| Crystal | Space group | System | Functional | Remark | Result |
|---|---|---|---|---|---|
| orthorhombic ReMoB2 | Amm2 | - | HSE06 hybrid DFT | - | v_t (polycrystal) 3.732 km/s; Debye temperature derived from elastic moduli 575.3 K |
| AgCu2 | I4/mmm | - | r2SCAN meta-GGA | - | electron-phonon resistivity at 300 K 2.5 micro-ohm cm |
| tetragonal SnZrSe4 | I-4 | - | rev-vdW-DF2 | doubtful | hole effective mass m_h* harmonically averaged over directions 0.660 m0 |
| cubic Ba2OsH6 | Fm-3m | - | HSE06 hybrid DFT | - | theoretical energy gap 3.11 eV |
| orthorhombic CuAuMg6Zn4 | Imm2 | - | LAK | doubtful: it includes the strain energy of another functional's geometry | formation energy -0.12 eV/atom |
| tetragonal IrPtNi2Si2 | P4mm | - | PBEsol+DMFT | - | maximum PM-phase persistent d-shell moment 0.043 Bohr magnetons; largest unscreened (instantaneous) d-shell local moment 0.964 Bohr magnetons; quasiparticle mass enhancement 1.152 |
| trigonal Hg6S5Te | P3m1 | - | Stillinger-Weber (force field) | - | atomic volume 26.3 A^3/atom |
| orthorhombic FeNi5 | Cmmm | using the PdNi5 cell parameters | GGA-PBEsol | - | density of electronic states g(E) within roughly 0.2 eV on either side of the Fermi level 1.004 states/eV per atom; spin polarization P close to the Fermi level -66.94 %; largest single-site spin moment (m_max) 2.894 Bohr magnetons |
| AgCuHgGeS4 | I-4 | - | r2SCAN meta-GGA | doubtful: the gap is so narrow that the bands may be inverted | hole effective mass m_h* harmonically averaged over directions 0.203 m0 |
| tetragonal MgCdZn2S4 | I-4 | - | GGA-PBEsol | - | static dielectric constant 8.6 |
| monoclinic ZrScRh10 | C2/m | - | HISS | - | theoretical energy gap 0.00 eV |
| orthorhombic Cd3Pd3Zn2 | Immm | - | HISS | - | theoretical energy gap 0.00 eV |
| orthorhombic Ti5Ge | Cmmm | - | GGA-PBEsol | - | electron-phonon interaction constant lambda 0.528; 300 K electron mean free path 2.010 nm |
| cubic CaLaPdZn | F-43m | - | DFT-LDA | - | atomic volume 22.3 A^3/atom |
| tetragonal BeZnGe2As4 | I-42m | - | r2SCAN meta-GGA | - | lowest zone-centre optic mode frequency (negative when imaginary) 87.39 cm^-1; directionally averaged lattice thermal conductivity κ_L at 300 K 28.75 W m⁻¹ K⁻¹; phonon thermal conductivity κ_ph in the plane normal to c at 300 K 30.46 W m⁻¹ K⁻¹; κ_L along the c axis at 300 K 25.34 W m⁻¹ K⁻¹; lattice thermal conductivity (κ_xx + κ_yy + κ_zz)/3 at 300 K with one isotope per element 30.32 W m⁻¹ K⁻¹ |
| tetragonal V7Cr | P-4m2 | - | r2SCAN meta-GGA | - | mass per unit volume 6.405 g/cm³; average nearest-neighbor distance ⟨d_NN⟩ 2.420 Å; a-axis lattice constant 4.750 Å; cell length c 4.695 Å; avg. distance from Cr to its 12 NNs 2.723 Å; avg. distance from V to its 12 NNs 2.695 Å |